Simulation summary

W2N (I41/amd), interstitial Cr by DFT-r2SCAN (remark: not checked against measurements; the host's order may not be its lowest; the ideal crystal is unstable in this method) => dissolution energy of Cr, referenced to bulk Cr 5.49 eV
clean AlAs(110), reaction Te(C2H5)2(g) → TeC2H5* + C2H5* (dissociative adsorption; TeC2H5 goes to the As atom and C2H5 to the Al atom) at two bonded surface atoms (bare Al and bare As), 1.36 nm² cell by r2SCAN+rVV10 (remark: charges from the smooth valence density) => combined Bader charge of the gas-phase-derived atoms at the saddle point -0.42 e, Σq_Bader over the gas-derived atoms, products adsorbed -0.71 e
reaction ScCp3(g) + SiH4(g) → ScSi(s) + 3 CpH(g) + 1/2 H2(g) by rev-vdW-DF2 (remark: this method missed its lab check, putting depositions too far uphill) => E$_{elec}$(products) − E$_{elec}$(reactants) 1.37 eV, reaction free energy ΔG(T = 200 °C, p$_i$ = 1 bar for each gas) 0.30 eV, reaction free energy ΔG(T = 300 °C, p$_i$ = 1 bar for each gas) 0.06 eV, reaction free energy ΔG(T = 400 °C, p$_i$ = 1 bar for each gas) -0.17 eV
boron carbide (Cm), interstitial phosphorus atom (P$_\text{i}$) by G0W0@r2SCAN + r2SCAN relaxation energies (remark: a lower state may be missing; the host's gap may be too narrow; not converged with the cell's size; not checked against measurements) => trap level E$_t$ − E$_v$ (0/+1) 1.28 eV
cyclic surface species [CCHCHCHCH] on the Al termination of Ni$_2$Al$_3$(10$\bar{1}$1) by rev-vdW-DF2 (remark: this method missed its lab check) => E$_f$ (vs. CH$_4$(g), H$_2$(g)) 4.78 eV
Au_1 on bare monoclinic ZrO$_2$($\bar{1}$11) by DFT-PBEsol (remark: the same calculation in r2SCAN+rVV10 missed its lab check on metal adatoms) => adsorption energy relative to the free atom (negative = bound) -1.197 eV
a-Ga-Zn-O (cation ratio Ga:Zn = 2:1), O vacancy holding one H (charge 0; as H on metal; the missing O was bonded to 2 Ga and 1 Zn; nearest metals Zn at 1.7 Å, Ga at 2.1 Å, Ga at 2.5 Å, Ga at 3.0 Å and Ga at 3.2 Å) by DFT-r2SCAN (remark: not checked against measurements; a learned potential made the glass; it may ionize in a larger cell; this form is never the stable one in HSE06) => root-mean-square width of the entire electron spin resonance spectrum arising from indium, gallium and hydrogen hyperfine interactions 115.9 mT, rms EPR linewidth ΔB$_{rms}$ (whole pattern, In, Ga and H hyperfine structure, top-contributing nucleus left out) 3.0 mT, spin-density participation ratio normalised to a cell of about 170 atoms 0.026
Ti at one N site 2.1 Å deep in the TiN(100) slab, Ti moves off-site on relaxation by RPBE on rescaled rev-vdW-DF2 geometries (remark: the same calculation in rev-vdW-DF2 missed its lab check on pure metals; metastable, as a structure with a displaced host atom lies over 1 eV lower; reference state: run without spin, though it may be magnetic) => E$_{segr}$ from a like site at 4.3 Å depth to this site (negative if exothermic) 0.40 eV
amorphous mixed oxide of indium, gallium and zinc in the atomic proportions 2:1:2, 28 In atoms, defect-free, melt-quenched sample 6 by DFT-r2SCAN (remark: not checked against measurements; a learned potential made the glass) => atom-to-atom spread (1σ) of the initial-state In 1s shift 0.32 eV, min. In 1s ΔE$_B$ (initial state, vs. mean) -0.73 eV, largest positive deviation of the initial-state In 1s core-electron binding energy (CEBE) from its mean over the atoms 0.47 eV
P-for-Mo substitution at the coincidence interface of Si-terminated 3C-SiC(111) on tetragonal MoSi$_2$(110), solute at an Mo site, 0.7 Å from the interface plane, 0.71 nm² of interface per solute atom, matching 4:9 surface unit cells, rotated 0.1°, SiC at -2% and -2.3% strain by DFT-r2SCAN (remark: not checked against measurements; an idealized interface, with no sites tried inside the SiC) => energy of the segregated solute minus that of the solute on a substitutional site in bulk MoSi$_2$ -3.50 eV
Zn$_2$SnO$_4$ (P$_{4122}$) with substitutional Hf_Sn on 6.25% of Sn sites, 7.7×10²⁰ /cm³, neutral dopants on a regular lattice, r2SCAN cell of the dopant-free crystal, SOC off by DFT-r2SCAN (remark: the same calculation in HSE06 missed its lab check) => calculated bandgap shift upon doping, measured between the host-like band edges 0.079 eV
rearranged form of fluorinated α-Al2O3(1-102), with terminal F and bridging F, after replacing 0.8 O per nm² by 2 F each, reaction O(surface) + F2(g) → 2 F(surface) + 1/2 O2(g), surface area of 1.22 nm² per cell by r2SCAN+rVV10 (remark: not checked against measurements; a rebuilt layer, which a real surface needn't reach) => integral reaction energy at this coverage, averaged from zero coverage -4.99 eV
an O vacancy with added F near the interface of amorphous HfO2 on amorphous Al2O3, 5.5 Å into the amorphous HfO2 from interface 1 by DFT-HSE06 (remark: one site in one model; shallow levels aren't counted; includes a wider rearrangement of the stack) => q for E$_{VBM}$ ≤ E$_F$ ≤ E$_{CBM}$ in a-HfO$_2$ 1 e
C (Fd-3m), Al on C's site next to Be on C's site, charge +1, spin 1, about C3v symmetry, nucleus: Al with 1 Be at 1.94 Å and 6 C at 1.96 to 2.14 Å, part of the defect, 1.96 Å from the atom with the most spin by PBEsol on HSE06 geometries => e²qQ/h of ²⁷Al -4.98 MHz, net spin within the atom's Voronoi cell 0.086 electrons
H at an interstitial site in a-SnO$_2$, model 6 (156 atoms/cell) by HSE06 + transition-state theory with r2SCAN prefactors (remark: a learned potential made the glass; the activation energy is too high, to judge by measurements on In-Ga-Zn oxides) => log10 D (cm²/s) at 100 °C, q = +1 -19.5, log10 D (cm²/s) at 200 °C, q = +1 -15.7, log10 D (cm²/s) at 300 °C, q = +1 -13.3, log10 D (cm²/s) at 400 °C, q = +1 -11.6
aqueous equilibrium [La(H2O)9]³⁺ + Br⁻ ⇌ [LaBr(H2O)7]²⁺ + 2 H2O by LC-ωPBE-D3(BJ)/SMD//B3LYP-D4 with no outer waters (remark: the same calculation in ωB97M-V/SMD missed its lab check; the method's mean absolute error on like measurements is 10.4 log units) => binding constant expressed as log10 K at 25 °C 2.1
a-Ga-Zn-O (cation ratio Ga:Zn = 5:1), O atom (bonded to 1 Ga and 2 Zn; 2.90 Å from the defect) at an O vacancy holding two H (charge 0; as two H on metals; the missing O was bonded to 2 Ga and 1 Zn; nearest metals Ga at 1.7 Å, Ga at 1.9 Å, Zn at 2.0 Å, Ga at 3.0 Å and Ga at 3.2 Å) by DFT-r2SCAN (remark: such values missed their lab check; a learned potential made the glass) => C_Q(¹⁷O) 5.21 MHz, η (EFG) 0.46
cubic TaN(100) from a bare start, with 5.2 N per nm² substituted, each by 2 O, removal of one surface atom as Ta(g), surface area of 0.77 nm² per cell by rev-vdW-DF2//r2SCAN+rVV10 (remark: not checked against measurements; a rebuilt layer, which a real surface needn't reach; an upper bound; r2SCAN+rVV10's magnetism here may be an artefact; the slab may be too thin; the starting surface has a lower form) => E$_{removal}$ (easiest site found, any ligands from the surface) 11.98 eV
saddle point for N migration into the Ru(10$\bar{1}$0) surface, adsorbed N at 4.3 nm⁻² (3/cell), least-bound atom only, rest left on the surface, connecting its best site in the top 2.15 Å with its best site 2.15–4.3 Å into the slab by rev-vdW-DF2 => perpendicular height of nitrogen measured from the outermost atoms of the clean surface -2.97 Å, distance from the nitrogen atom to its nearest ruthenium neighbor 1.83 Å, minimum separation between this N and the remaining N adatoms 3.88 Å, Bader net atomic charge Q(N) -0.92 e
As vacancy near the interface of Al$_{0.25}$Ga$_{0.75}$As strained in-plane to the GaAs(001) lattice, 7.8 Å from interface 2 on the Al$_{0.25}$Ga$_{0.75}$As side, at a site with 1 Al and 3 Ga nearest neighbours by DFT-HSE06 (remark: one site in one model; not converged with the cell's size; this method missed its lab check; includes rebonding) => mass-weighted displacement ΔQ between charge states -1 and -3 13.0 amu^½ Å
bare Ge(100), with buckled dimers (p(2×2)), Cl atom (bonded to Ta; Cl-Ta 2.33 Å; one of 3 alike) of intact adsorbed TaCl5, coverage 0.78 per nm² by r2SCAN ΔSCF on r2SCAN+rVV10 geometries (remark: not checked against measurements) => initial-state contribution to the Cl 2p3/2 core-level shift relative to Cl bonded to Ta in gaseous TaCl$_5$, a mean over 5 such atoms -0.34 eV
amorphous In-Ga-Zn oxide (In:Ga:Zn = 2:3:1), In atom (bonded to 6 O; 2.62 Å from the defect) at interstitial H (charge -1; as a hydroxyl; nearest metals In at 2.6 Å, In at 2.7 Å, In at 2.7 Å, In at 2.8 Å and In at 2.9 Å) by DFT-r2SCAN (remark: not checked against measurements; a learned potential made the glass; it may ionize in a larger cell; metals trap two of the electrons, and in HSE06 such forms are almost never as stable as charge +1; includes a lasting rearrangement of the glass; without the cell's charged background, about 0.2 eV higher per unit of positive charge; with the core hole its sign may differ) => In 1s XPS binding energy shift (initial-state approximation) referenced to the mean of all In sites in the defect-free film -0.49 eV, In 1s binding energy shift without final-state effects, relative to the same atom in the absence of the defect -0.07 eV
amorphous HfSiO4, reaction Si-O + H2S → Si-SH + H-O of one molecule with one Si-O bond, at one 1.66 Å bond picked as typical, with the attacked Si bonded to 4 O, and the leaving O to 1 Si and 2 Hf at angles of 100° and 101° to the bond by r2SCAN+rVV10 (remark: not checked against measurements; a learned potential made the glass; the search is unsure in glasses with a metal) => energy of the pre-reaction complex relative to the gas-phase molecule and the bare glass 0.04 eV
metathesis reaction WH$_2$F$_4$ + AlH$_3$ → WH$_3$F$_3$ + AlH$_2$F in the gas phase by transition-state theory with Eckart tunneling on ωB97M-V//ωB97X-D3(BJ) (remark: not checked against measurements; in ωB97M-V at 300 °C it's limited by collisions, so only an upper bound; part of the path wasn't followed, so the barrier may be higher; overstated, as the saddle lies below the reactants; the pair may be trapped as a complex) => log₁₀ reaction probability per collision (100 °C, high-pressure limit) 0.0, log₁₀ reaction probability per collision (200 °C, high-pressure limit) 0.0, log₁₀ reaction probability per collision (300 °C, high-pressure limit) -0.1, log₁₀ reaction probability per collision (400 °C, high-pressure limit) -0.5